the gas-phase reaction Al(tBu)3 + NH3 → Al(tBu)2(NH2) + isobutane was studied in r²SCAN-D4//PBE0-D3(BJ) (remark: not checked against measurements; the barrier from the reactants' complex may be much higher), where its Δ‡H (one step, 298 K, from separated reactants) equals -12.6 kJ/mol.

the gas-phase protolysis SiH2Cl2 + N2H4 → SiHCl2NHNH2 + H2 was studied in ωB97M-V//ωB97X-D3(BJ) (remark: this method missed its lab check on activation energies), where its Δ‡H at 298 K (singlet PES, referenced to separated reactants) equals 126.4 kJ/mol.

the exchange reaction AlCl₃(g) + Si₂H₆(g) → AlHCl₂(g) + SiH₃SiH₂Cl(g) was studied in r²SCAN-D4//ωB97X-D3(BJ) (remark: not checked against measurements; the saddle lies below the separated products), where its Δ‡H at 298 K (singlet PES, referenced to separated reactants) equals 55.6 kJ/mol.

Within ωB97M-V//PBE0-D3(BJ), the gas-phase reaction Al(N(CH3)2)2(EtCp) → Al(cyclo[C(CHCH3)CHCHCHCH])(N(CH3)2) + HN(CH3)2 (remark: this method missed its lab check on main-group barriers; the saddle lies below the separated products) is found to have a transition-state enthalpy relative to reactants at 298 K, one step of 152.4 kJ/mol.

the gas-phase reaction Pb(NMe2)2 → PbH(NMe2) + MeN=CH2 was studied in r²SCAN-D4//PBE0-D3(BJ) (remark: not checked against measurements), where its HTS − H_reactants at 298 K, single step equals 118.3 kJ/mol.

the gas-phase reaction of RhCl(PF₃)₂ with SiH₂Cl₂ giving the oxidative-addition product Rh(SiH₂Cl)Cl₂(PF₃)₂ was studied in ωB97M-V//ωB97X-D3(BJ) (remark: this method missed its lab check on activation energies), where its Δ‡H at 298 K (singlet PES, referenced to separated reactants) equals -37.3 kJ/mol.

the gas-phase reaction GeCl3(NEtMe) → GeCl3(NHMe) + C2H4 was studied in ωB97M(2)//PBE0-D3(BJ) (remark: not checked against measurements), where its HTS − H_reactants at 298 K, single step equals 300.8 kJ/mol.

Within CCSD(T)//PBE0-D3(BJ), the gas-phase reaction Rh(iPr-amd)(C2H4)2 + H2 → RhH(C2H4)2 + HiPr-amd (iPr-amd: N,N'-diisopropylacetamidinato) (remark: not checked against measurements; the saddle lies below the separated products; oxidative addition wasn't searched) is found to have a Δ‡H (one step, 298 K, from separated reactants) of 76.4 kJ/mol.